Simulation summary

We ran ωB97M-V//ωB97X-D3(BJ) on the gas-phase dissociation MnI(CO)3 → MnI(CO)2 + CO (remark: not checked against measurements; a ground state's spin is unsure) and found that its ΔE_diss(0 K) is 0.51 eV.
We ran r2SCAN-D4//ωB97X-D3(BJ) on the gas-phase dissociation MoCl3(OiPr) → MoCl3 + OiPr (remark: not checked against measurements) and found that its ΔE_diss(0 K) is 3.49 eV.
When the gas-phase dissociation CF3CH2CHF2 → CHF2CH2CF2 + F (parent molecule: 1,1,1,3,3-pentafluoropropane) is calculated with PBE0-D3(BJ)//ωB97X-D3(BJ) (remark: not checked against measurements), the ΔE_diss(0 K) is 5.22 eV.
We ran r2SCAN-D4//ωB97X-D3(BJ) on the gas-phase dissociation C2F5Cl → CF2Cl + CF3 (parent molecule: chloropentafluoroethane) (remark: not checked against measurements) and found that its ΔE_diss(0 K) is 3.59 eV.
When the GeH + H channel of gas-phase GeH2 dissociation is calculated with PBE0-D3(BJ)//ωB97X-D3(BJ) (remark: not checked against measurements), the ΔE_diss(0 K) is 2.81 eV.
We ran CCSD(T)//ωB97X-D3(BJ) on the gas-phase dissociation Te(OH)(OMe) → Te(OMe) + OH (remark: not checked against measurements) and found that its ΔE_diss(0 K) is 2.91 eV.
When the gas-phase dissociation ZnH(vinyl) → Zn(vinyl) + H is calculated with ωB97M-V//ωB97X-D3(BJ) (remark: not checked against measurements), the ΔE_diss(0 K) is 3.44 eV.
When the C2H5 + Br channel of gas-phase C2H5Br dissociation (parent molecule: bromoethane) is calculated with B2GP-PLYP-D3(BJ)//ωB97X-D3(BJ) (remark: not checked against measurements), the ΔE_diss(0 K) is 2.88 eV.
When the gas-phase dissociation TiCp(OMe)2 → Ti(OMe)2 + Cp is calculated with PBE0-D3(BJ)//ωB97X-D3(BJ) (remark: not checked against measurements), the ΔE_diss(0 K) is 3.97 eV.
When the GaBr3 + CO dissociation channel of the isolated GaBr3(CO) molecule is calculated with ωB97M-V//ωB97X-D3(BJ) (remark: not checked against measurements), the ΔE_diss(0 K) is 0.24 eV.
When the SiH2(OCH2CF3) + H channel of gas-phase SiH3(OCH2CF3) dissociation is calculated with ωB97M-V//ωB97X-D3(BJ) (remark: not checked against measurements), the ΔE_diss(0 K) is 3.95 eV.
We ran CCSD(T)//ωB97X-D3(BJ) on the WF5 + H channel of gas-phase WHF5 dissociation (remark: not checked against measurements) and found that its ΔE_diss(0 K) is 1.99 eV.